First-principles data

## Na2S in P-62m, temperature: 300
r²SCAN results
maximum directional lattice thermal conductivity at 300 K from the Boltzmann transport equation with r2SCAN: 1.72 W/m·K
smallest principal value of the lattice thermal conductivity tensor at 300 K from the Boltzmann transport equation with r²SCAN: 1.38 W/m·K
max-to-min anisotropy ratio of the phonon thermal conductivity at 300 K from r²SCAN BTE calculations: 1.24
isotope-pure κph at T = 300 K, averaged over directions (BTE, r2SCAN): 1.49 W/m·K
mean relative spectral width of the phonon modes at 300 K from Boltzmann transport theory at the r²SCAN level: 5.2 %
phonon mean free path at 50% cumulative lattice thermal conductivity at 300 K (BTE, r2SCAN): 5.0 nm

## CdCrO4 in Cmcm, temperature: 300
r²SCAN results
maximum directional lattice thermal conductivity at 300 K from the Boltzmann transport equation with r2SCAN: 5.20 W/m·K
r2SCAN phonon thermal conductivity κph in the direction of poorest heat conduction at 300 K: 2.68 W/m·K
lattice thermal conductivity anisotropy κ_max/κ_min at 300 K (r2SCAN): 1.9
isotope-pure κph at T = 300 K, averaged over directions (BTE, r2SCAN): 3.78 W/m·K
mean relative phonon linewidth at 300 K (r2SCAN): 3.3 %
wave-like tunneling fraction of the lattice thermal conductivity at 300 K from the Boltzmann transport equation with r2SCAN: 6 %

## CuAl3P2S2 in Pmn21, temperature: 300
r²SCAN results
maximum directional lattice thermal conductivity at 300 K from the Boltzmann transport equation with r2SCAN: 10.62 W/m·K
smallest principal value of the lattice thermal conductivity tensor at 300 K from the Boltzmann transport equation with r²SCAN: 7.94 W/m·K
max-to-min anisotropy ratio of the phonon thermal conductivity at 300 K from r²SCAN BTE calculations: 1.34
isotope-pure κph at T = 300 K, averaged over directions (BTE, r2SCAN): 9.15 W/m·K
mean relative spectral width of the phonon modes at 300 K from Boltzmann transport theory at the r²SCAN level: 1.4 %
wave-like tunneling fraction of the lattice thermal conductivity at 300 K from the Boltzmann transport equation with r2SCAN: 2 %

## layered LiO2Rh, temperature: 300
r²SCAN results
maximum directional lattice thermal conductivity at 300 K from the Boltzmann transport equation with r2SCAN: 8.80 W/m·K
isotope-pure κph at T = 300 K, averaged over directions (BTE, r2SCAN): 6.87 W/m·K
four-phonon scattering fraction for heat-carrying modes at 300 K from the Boltzmann transport equation with r2SCAN: 31 %
phonon mean free path at 50% cumulative lattice thermal conductivity at 300 K (BTE, r2SCAN): 8.2 nm

## GeNa2O6Te in P-31c, temperature: 300
r²SCAN results
maximum directional lattice thermal conductivity at 300 K from the Boltzmann transport equation with r2SCAN: 10.39 W/m·K
r2SCAN phonon thermal conductivity κph in the direction of poorest heat conduction at 300 K: 3.20 W/m·K
lattice thermal conductivity anisotropy κ_max/κ_min at 300 K (r2SCAN): 3.2
isotope-pure κph at T = 300 K, averaged over directions (BTE, r2SCAN): 8.09 W/m·K
mean relative phonon linewidth at 300 K (r2SCAN): 1.4 %
wave-like tunneling fraction of the lattice thermal conductivity at 300 K from the Boltzmann transport equation with r2SCAN: 4 %

## F7Li4Sc in F-43m
r²SCAN results
maximum directional lattice thermal conductivity at 300 K from the Boltzmann transport equation with r2SCAN: 9.20 W/m·K
phonon mean free path at 50% cumulative lattice thermal conductivity at 300 K (BTE, r2SCAN): 27.1 nm
isotope-pure κph at T = 300 K, averaged over directions (BTE, r2SCAN): 9.22 W/m·K
four-phonon scattering fraction for heat-carrying modes at 300 K from the Boltzmann transport equation with r2SCAN: 15 %

## BCaO4Y in Pnma, temperature: 300
r²SCAN results
maximum directional lattice thermal conductivity at 300 K from the Boltzmann transport equation with r2SCAN: 7.61 W/m·K
isotope-pure κph at T = 300 K, averaged over directions (BTE, r2SCAN): 5.26 W/m·K
four-phonon scattering fraction for heat-carrying modes at 300 K from the Boltzmann transport equation with r2SCAN: 11 %
phonon mean free path at 50% cumulative lattice thermal conductivity at 300 K (BTE, r2SCAN): 23.3 nm

## As3Sr2Zn2 in C2/m
r²SCAN results
maximum directional lattice thermal conductivity at 300 K from the Boltzmann transport equation with r2SCAN: 2.85 W/m·K
phonon mean free path at 50% cumulative lattice thermal conductivity at 300 K (BTE, r2SCAN): 24.5 nm
isotope-pure κph at T = 300 K, averaged over directions (BTE, r2SCAN): 2.19 W/m·K
four-phonon scattering fraction for heat-carrying modes at 300 K from the Boltzmann transport equation with r2SCAN: 6 %
r2SCAN lattice thermal conductivity for 50 nm grains normalized to the bulk value at 300 K: 66 %

## platinum dioxide (PtO2) in Fd-3m, temperature: 300
r²SCAN results
maximum directional lattice thermal conductivity at 300 K from the Boltzmann transport equation with r2SCAN: 95.44 W/m·K
smallest principal value of the lattice thermal conductivity tensor at 300 K from the Boltzmann transport equation with r²SCAN: 95.44 W/m·K
max-to-min anisotropy ratio of the phonon thermal conductivity at 300 K from r²SCAN BTE calculations: 1.00
isotope-pure κph at T = 300 K, averaged over directions (BTE, r2SCAN): 99.53 W/m·K
mean relative spectral width of the phonon modes at 300 K from Boltzmann transport theory at the r²SCAN level: 0.2 %
phonon mean free path at 50% cumulative lattice thermal conductivity at 300 K (BTE, r2SCAN): 265.7 nm

## O5Ra2W in Pna21, temperature: 300
r²SCAN results
maximum directional lattice thermal conductivity at 300 K from the Boltzmann transport equation with r2SCAN: 1.96 W/m·K
isotope-pure κph at T = 300 K, averaged over directions (BTE, r2SCAN): 1.32 W/m·K
four-phonon scattering fraction for heat-carrying modes at 300 K from the Boltzmann transport equation with r2SCAN: 7 %
phonon mean free path at 50% cumulative lattice thermal conductivity at 300 K (BTE, r2SCAN): 8.0 nm

## scheelite-type sodium perrhenate, temperature: 300
r²SCAN results
maximum directional lattice thermal conductivity at 300 K from the Boltzmann transport equation with r2SCAN: 0.95 W/m·K
isotope-pure κph at T = 300 K, averaged over directions (BTE, r2SCAN): 0.92 W/m·K
four-phonon scattering fraction for heat-carrying modes at 300 K from the Boltzmann transport equation with r2SCAN: 20 %
phonon mean free path at 50% cumulative lattice thermal conductivity at 300 K (BTE, r2SCAN): 4.2 nm

## PRhS in P213, temperature: 300
r²SCAN results
maximum directional lattice thermal conductivity at 300 K from the Boltzmann transport equation with r2SCAN: 42.48 W/m·K
smallest principal value of the lattice thermal conductivity tensor at 300 K from the Boltzmann transport equation with r²SCAN: 42.48 W/m·K
max-to-min anisotropy ratio of the phonon thermal conductivity at 300 K from r²SCAN BTE calculations: 1.00
isotope-pure κph at T = 300 K, averaged over directions (BTE, r2SCAN): 43.22 W/m·K
mean relative spectral width of the phonon modes at 300 K from Boltzmann transport theory at the r²SCAN level: 0.2 %
wave-like tunneling fraction of the lattice thermal conductivity at 300 K from the Boltzmann transport equation with r2SCAN: 0.0 %

## Ag2AsCuS4 in Pmn21, temperature: 300
r²SCAN results
maximum directional lattice thermal conductivity at 300 K from the Boltzmann transport equation with r2SCAN: 0.75 W/m·K
smallest principal value of the lattice thermal conductivity tensor at 300 K from the Boltzmann transport equation with r²SCAN: 0.49 W/m·K
max-to-min anisotropy ratio of the phonon thermal conductivity at 300 K from r²SCAN BTE calculations: 1.51
isotope-pure κph at T = 300 K, averaged over directions (BTE, r2SCAN): 0.64 W/m·K
mean relative spectral width of the phonon modes at 300 K from Boltzmann transport theory at the r²SCAN level: 6.6 %
wave-like tunneling fraction of the lattice thermal conductivity at 300 K from the Boltzmann transport equation with r2SCAN: 23 %

## AgRbTe2Zn in P21/c, temperature: 300
r²SCAN+rVV10 results
maximum directional lattice thermal conductivity at 300 K from the Boltzmann transport equation with r2SCAN: 0.55 W/m·K
isotope-pure κph at T = 300 K, averaged over directions (BTE, r2SCAN): 0.49 W/m·K
four-phonon scattering fraction for heat-carrying modes at 300 K from the Boltzmann transport equation with r2SCAN: 12 %
phonon mean free path at 50% cumulative lattice thermal conductivity at 300 K (BTE, r2SCAN): 18.1 nm

## BaIn4P4 in P-3m1, temperature: 300
r²SCAN results
maximum directional lattice thermal conductivity at 300 K from the Boltzmann transport equation with r2SCAN: 10.97 W/m·K
r2SCAN phonon thermal conductivity κph in the direction of poorest heat conduction at 300 K: 7.80 W/m·K
lattice thermal conductivity anisotropy κ_max/κ_min at 300 K (r2SCAN): 1.4
isotope-pure κph at T = 300 K, averaged over directions (BTE, r2SCAN): 9.96 W/m·K
mean relative phonon linewidth at 300 K (r2SCAN): 1.1 %
four-phonon scattering fraction for heat-carrying modes at 300 K from the Boltzmann transport equation with r2SCAN: 10 %

## BrNOSm2 in P3m1, temperature: 300
r²SCAN results
maximum directional lattice thermal conductivity at 300 K from the Boltzmann transport equation with r2SCAN: 11.35 W/m·K
isotope-pure κph at T = 300 K, averaged over directions (BTE, r2SCAN): 8.82 W/m·K
four-phonon scattering fraction for heat-carrying modes at 300 K from the Boltzmann transport equation with r2SCAN: 13 %
phonon mean free path at 50% cumulative lattice thermal conductivity at 300 K (BTE, r2SCAN): 33.9 nm

## LiVN2 in I-42d, temperature: 300, grain: 20
r²SCAN results
maximum directional lattice thermal conductivity at 300 K from the Boltzmann transport equation with r2SCAN: 26.74 W/m·K
isotope-pure κph at T = 300 K, averaged over directions (BTE, r2SCAN): 22.00 W/m·K
four-phonon scattering fraction for heat-carrying modes at 300 K from the Boltzmann transport equation with r2SCAN: 5 %
phonon mean free path at 50% cumulative lattice thermal conductivity at 300 K (BTE, r2SCAN): 44.2 nm

## LiN2Re in R3m, temperature: 300
r²SCAN results
maximum directional lattice thermal conductivity at 300 K from the Boltzmann transport equation with r2SCAN: 85.68 W/m·K
r2SCAN phonon thermal conductivity κph in the direction of poorest heat conduction at 300 K: 14.38 W/m·K
lattice thermal conductivity anisotropy κ_max/κ_min at 300 K (r2SCAN): 6.0
isotope-pure κph at T = 300 K, averaged over directions (BTE, r2SCAN): 63.70 W/m·K
mean relative phonon linewidth at 300 K (r2SCAN): 1.1 %
wave-like tunneling fraction of the lattice thermal conductivity at 300 K from the Boltzmann transport equation with r2SCAN: 0.0 %

## LaThN2Br in P3m1, temperature: 300
r²SCAN results
maximum directional lattice thermal conductivity at 300 K from the Boltzmann transport equation with r2SCAN: 10.59 W/m·K
smallest principal value of the lattice thermal conductivity tensor at 300 K from the Boltzmann transport equation with r²SCAN: 2.30 W/m·K
max-to-min anisotropy ratio of the phonon thermal conductivity at 300 K from r²SCAN BTE calculations: 4.60
isotope-pure κph at T = 300 K, averaged over directions (BTE, r2SCAN): 7.88 W/m·K
mean relative spectral width of the phonon modes at 300 K from Boltzmann transport theory at the r²SCAN level: 1.2 %
wave-like tunneling fraction of the lattice thermal conductivity at 300 K from the Boltzmann transport equation with r2SCAN: 1 %

## N4Sr3U in Fmm2
r²SCAN results
maximum directional lattice thermal conductivity at 300 K from the Boltzmann transport equation with r2SCAN: 6.02 W/m·K
phonon mean free path at 50% cumulative lattice thermal conductivity at 300 K (BTE, r2SCAN): 36.2 nm
isotope-pure κph at T = 300 K, averaged over directions (BTE, r2SCAN): 4.85 W/m·K
four-phonon scattering fraction for heat-carrying modes at 300 K from the Boltzmann transport equation with r2SCAN: 14 %

## half-Heusler NbRuSb, temperature: 300
r²SCAN results
maximum directional lattice thermal conductivity at 300 K from the Boltzmann transport equation with r2SCAN: 23.44 W/m·K
smallest principal value of the lattice thermal conductivity tensor at 300 K from the Boltzmann transport equation with r²SCAN: 23.44 W/m·K
max-to-min anisotropy ratio of the phonon thermal conductivity at 300 K from r²SCAN BTE calculations: 1.00
isotope-pure κph at T = 300 K, averaged over directions (BTE, r2SCAN): 24.27 W/m·K
mean relative spectral width of the phonon modes at 300 K from Boltzmann transport theory at the r²SCAN level: 0.3 %
wave-like tunneling fraction of the lattice thermal conductivity at 300 K from the Boltzmann transport equation with r2SCAN: 0.0 %

## CuLiP2Th in P-3m1, temperature: 300
r²SCAN results
maximum directional lattice thermal conductivity at 300 K from the Boltzmann transport equation with r2SCAN: 5.11 W/m·K
r2SCAN phonon thermal conductivity κph in the direction of poorest heat conduction at 300 K: 1.53 W/m·K
lattice thermal conductivity anisotropy κ_max/κ_min at 300 K (r2SCAN): 3.4
isotope-pure κph at T = 300 K, averaged over directions (BTE, r2SCAN): 3.95 W/m·K
mean relative phonon linewidth at 300 K (r2SCAN): 1.5 %
wave-like tunneling fraction of the lattice thermal conductivity at 300 K from the Boltzmann transport equation with r2SCAN: 3 %

## GeN4SnZn2 in Pmn21, temperature: 300
r²SCAN results
maximum directional lattice thermal conductivity at 300 K from the Boltzmann transport equation with r2SCAN: 48.45 W/m·K
isotope-pure κph at T = 300 K, averaged over directions (BTE, r2SCAN): 48.67 W/m·K
four-phonon scattering fraction for heat-carrying modes at 300 K from the Boltzmann transport equation with r2SCAN: 4 %
phonon mean free path at 50% cumulative lattice thermal conductivity at 300 K (BTE, r2SCAN): 402.9 nm

## Cs3GaS3 in C2/m, temperature: 300
r²SCAN results
maximum directional lattice thermal conductivity at 300 K from the Boltzmann transport equation with r2SCAN: 0.68 W/m·K
smallest principal value of the lattice thermal conductivity tensor at 300 K from the Boltzmann transport equation with r²SCAN: 0.44 W/m·K
max-to-min anisotropy ratio of the phonon thermal conductivity at 300 K from r²SCAN BTE calculations: 1.54
isotope-pure κph at T = 300 K, averaged over directions (BTE, r2SCAN): 0.57 W/m·K
mean relative phonon linewidth at 300 K (r2SCAN): 5.9 %
off-diagonal share of κ_lat at 300 K with the r2SCAN meta-GGA: 19 %